Q: What does HSE06 give for TaPt3 (P4/mmm, tetragonal)?
A: The C13 is 187.5 GPa, the C33 is 400.4 GPa, the C44 is 107.8 GPa, the VRH Poisson's ratio is 0.335, the longitudinal wave speed c_L in a polycrystal is 4.331 km/s and the polycrystalline transverse sound velocity is 2.157 km/s.

Task: estimate the HSE06 result for ZrAlSb2 (Amm2, orthorhombic).
Answer: calculated bandgap 0.00 eV

Q: What does vdW-DF3-opt1 give for Mg5Li (P-62m) (on the lattice of Mg5Zn)?
A: The DOS near E_F (about ±0.2 eV) is 0.326 states/eV per atom.

Task: estimate the WC result for Fe2CoGa (F-43m) (remark: doubtful: it includes the strain energy of another functional's geometry).
Answer: formation energy -0.14 eV/atom

Task: estimate the HSE06 result for TiZrCN (R3m, rhombohedral).
Answer: volume per atom 11.0 Å³/atom

Q: What does PBEsol give for BaRh2Zn3 (P6/mmm, hexagonal)?
A: The lowest ω_opt(Γ) (< 0 if imaginary) is 68.35 1/cm.

Task: estimate the PBEsol result for ScIn3 (I4/mmm, tetragonal) (in the unit cell of YIn3).
Answer: e-ph resistivity at room temperature (I ∥ ab) 21.14 μΩ·cm, c-axis electron-phonon resistivity at room temperature 18.96 μΩ·cm, electron-phonon coupling strength λ 0.522 and mean free path of electrons at room temperature 5.733 nm

Task: estimate the r2SCAN result for Ta2AlC (R3m, rhombohedral) (in the unit cell of V2AlC).
Answer: mean nearest-neighbor separation 2.217 angstrom and average of the 3 shortest interatomic distances from the Ta site 2.082 angstrom